DFT results

Compound & Space group & Method & Result \\
\hline
Mo2Rh3Ni & P-6m2 & PET-OMat-S (machine-learned potential) & shear modulus (VRH average) 94.16 GPa; polycrystalline Young's modulus (Hill) 248.0 GPa; second-order elastic constant C11 340.8 GPa; second-order elastic constant C12 168.0 GPa; second-order elastic constant C13 154.7 GPa; second-order elastic constant C33 401.5 GPa \\
InLuScZn & I4/mmm & HSE06 & volume per atom 21.9 Å³ per atom \\